DFT results

With r2SCAN meta-GGA, we obtain for PtSi2 (Pnnm) an average on-site force constant of Pt of 205 N/m and an average on-site force constant of Si of 161 N/m.